{"compound": "Ti2Co4CuAg", "space_group": "P4/mmm", "system": "at 10 GPa", "method": "PBEsol+DMFT", "largest lasting moment of a d shell in the paramagnet [μB]": 0.348, "largest instantaneous moment of a d shell [μB]": 1.628, "mass enhancement of the quasiparticles": 1.588}
{"compound": "monoclinic WNiO4", "method": "PBEsol+DMFT", "largest lasting moment of a d shell in the paramagnet [μB]": 1.834, "largest instantaneous moment of a d shell [μB]": 1.884}
{"compound": "Ga2Fe5Si", "space_group": "No. 139", "system": "biaxially strained by -0.75% in the (001) plane", "method": "PBEsol+DMFT", "largest lasting moment of a d shell in the paramagnet [μB]": 2.098, "largest instantaneous moment of a d shell [μB]": 2.447}
{"compound": "Al3CuPtCo", "space_group": "No. 25", "method": "PBEsol+DMFT", "largest lasting moment of a d shell in the paramagnet [μB]": 1.547, "largest instantaneous moment of a d shell [μB]": 1.813, "mass enhancement of the quasiparticles": 5.125}
{"compound": "AgTi", "space_group": "No. 221", "method": "PBEsol+DMFT", "largest lasting moment of a d shell in the paramagnet [μB]": 0.779, "largest instantaneous moment of a d shell [μB]": 1.819, "mass enhancement of the quasiparticles": 1.781}
{"compound": "SrMoO3", "space_group": "Imma", "method": "PBEsol+DMFT", "largest lasting moment of a d shell in the paramagnet [μB]": 0.449, "largest instantaneous moment of a d shell [μB]": 1.753, "mass enhancement of the quasiparticles": 1.470}
{"compound": "PtV", "space_group": "No. 221", "system": "at the lattice parameters of TiPt", "method": "PBEsol+DMFT", "largest lasting moment of a d shell in the paramagnet [μB]": 1.891, "largest instantaneous moment of a d shell [μB]": 2.531, "mass enhancement of the quasiparticles": 2.859}
{"compound": "Mg7MnO8", "space_group": "P4/mmm", "method": "PBEsol+DMFT", "largest lasting moment of a d shell in the paramagnet [μB]": 4.816, "largest instantaneous moment of a d shell [μB]": 4.834}
{"compound": "ordered Hf0.5Zr0.5Fe2", "space_group": "No. 216", "system": "under uniaxial strain of -2% in the [001] direction", "method": "PBEsol+DMFT", "largest lasting moment of a d shell in the paramagnet [μB]": 0.750, "largest instantaneous moment of a d shell [μB]": 1.937, "mass enhancement of the quasiparticles": 1.893}
{"compound": "Cr3Sn2Te8", "space_group": "No. 12", "method": "PBEsol+DMFT", "largest lasting moment of a d shell in the paramagnet [μB]": 3.320, "largest instantaneous moment of a d shell [μB]": 3.551}
{"compound": "SnVTi2Se8", "space_group": "No. 156", "method": "PBEsol+DMFT", "largest lasting moment of a d shell in the paramagnet [μB]": 1.080, "largest instantaneous moment of a d shell [μB]": 2.051, "mass enhancement of the quasiparticles": 1.874}
{"compound": "Co2TiTa", "space_group": "No. 47", "system": "P4/mmm configuration", "method": "PBEsol+DMFT", "largest lasting moment of a d shell in the paramagnet [μB]": 0.476, "largest instantaneous moment of a d shell [μB]": 1.616, "mass enhancement of the quasiparticles": 1.633}